crystal	symmetry	lab value	method	E_form [eV per atom]
Ag3AuGa2In2Te8	P2	-	r2SCAN+rVV10	-0.29
Ba3N8Si2Ta2	Pca21	-	r²SCAN	-1.35
Nb2OSc	P4/nmm	-	r²SCAN	-1.48
Nd3Th4N7	R3	-	r²SCAN	-1.72
CaCoGe	P4/nmm	-	r²SCAN	-0.43
LaRu2Sn2	P4/nmm	-	r²SCAN	-0.38
Co4FeSi2Ti	P4/mmm	-	r²SCAN	-0.54
Be2Ge2ScTi	P-3m1	-	r²SCAN	-0.55
InLaSb2	Pnma	-	r²SCAN	-0.83
H4LiNi2	Cmcm	-	r²SCAN	-0.18
LiAlO2 (lithium metaaluminate)	P-4m2	LiAlO2 (phase not stated): formation enthalpy = -1190 kJ/mol, or -3.083 eV/atom (298 K)	r²SCAN	-2.91
BeNa6O4	P63mc	-	r²SCAN	-1.66
N9Si7	P21/m	-	r²SCAN	-1.19
ZrN	P63/mmc	ZrN (Fm-3m): formation enthalpy = -365.5 kJ/mol (298 K)	r²SCAN	-1.93
BeIn4Se7	C2	-	r²SCAN	-0.73
Al6OsRu	Cmmm	-	HSE	-0.60
ordered Hf0.5Zr0.5Cl4	C2	-	r2SCAN+rVV10	-2.13
Be7Al2SiB2O15	R3m	-	r²SCAN	-2.82
MgZrSb2O8	Immm	-	r²SCAN	-2.36
Zn4Si	R-3m	-	r²SCAN	0.17
As2S2Sn	R-3m	-	r2SCAN+rVV10	-0.30
AlLa3S7Sc	P63	-	r²SCAN	-2.20
STe4	P3221	-	r2SCAN+rVV10	0.02
AgLaO2	R-3m	-	r2SCANh	-2.23
BeNiSi	P4/nmm	-	r²SCAN	-0.24
Mg15NiO16	R-3m	-	r2SCAN+U	-2.93
AlBaLaO6Ti	F-43m	-	r²SCAN	-3.46
ordered CuGaTe1.5Se0.5	C2	-	r2SCAN+rVV10	-0.37
ThOs2P2	P3221	-	r²SCAN	-0.92
LiMgAlF6	P312	-	r²SCAN	-3.71
InAsS4	I-4	-	r2SCAN+rVV10	-0.31
GeS4Tl2	P21/c	-	r2SCAN+rVV10	-0.40